Calculations on a (11-20)-oriented HgP2 surface (#194) (6.6 Å thick film) with PBEsol yield an average nearest-neighbor distance ⟨dNN⟩ of 2.374 Å, a film thickness t from the outermost nuclear positions of 5.278 Å and a shortest interatomic distance d_min of 2.157 Å.
Calculations on a (11-20)-oriented ordered Ba0.75Sr0.25 surface (#187) (8.6 Å thick film) with PBEsol yield a surface energy γ of 0.4 J m-2.
Calculations on Ga2AlZn3Hf (#12) with LDA yield a near-Fermi-level density of states (DOS, window half-width ≈ 0.4 eV) of 0.302 states/eV per atom.
Calculations on Cu3Ru3Co (#44) with PET-OMat-S (machine-learned potential) yield a cell volume per atom of 13 Å3/atom.
With PBEsol, we obtain for neutral Sb_{Te} (site 1 of 5) in a sheet of ordered BiSbS0.5Te2.5 (20 atoms per supercell) (remark: doubtful) a work function φ of 5.1 eV.
Calculations on Au2In3Sb2P3 (#8) with r2SCAN yield a density ρ of 8.151 g/cm3, an average nearest-neighbor distance ⟨dNN⟩ of 2.687 Å, a lattice parameter a of 13.51 Å, a cell length b of 3.848 Å, a c of 9.781 Å and a lattice angle β of the conventional cell of 120.5 degrees.
With vdW-DF-C09, we obtain for a nanosheet of ordered Hf0.75Ti0.25S0.5Se1.5 (#5) (N = 2 layers) an ionization energy of 5.7 eV.
Calculations on neutral Vac_{F} (site 2 of 4) in GaF3 (#63) (24 atoms per supercell) with GW (G₀W₀@r2SCAN) yield a computed widest gap in the density of states around EF of 4.900 eV and a computed HOMO-LUMO energy gap ΔEHL of 2.554 eV. As measured, undoped GaF3 (rhombohedral, R-3c) has a band gap of 9.6 eV.
With HSE06, we obtain for neutral Zr_{Hf} in NiZr3Hf3Sb2 (#157) (27 atoms per supercell) a near-Fermi-level density of states (DOS, window half-width ≈ 0.4 eV) of 0.486 states/eV per atom.
Calculations on a (010) film of BaZnP (about 12 Å thick (on the ordered crystal's own axes), with Cu for the outermost Zn) with r2SCAN yield a computed band gap of 0.6 eV.
With HISS, we obtain for the (100) surface of MgCd2S2Se (Imm2) (4.1 Å film) a computed lowest direct band-gap energy E_dir of 3.753 eV.
With HSE06, we obtain for neutral Ag_{Mg} in Ag5Y2Mg (#139) (32 atoms per supercell) a near-Fermi-level density of states (DOS, window half-width ≈ 0.4 eV) of 0.422 states/eV per atom.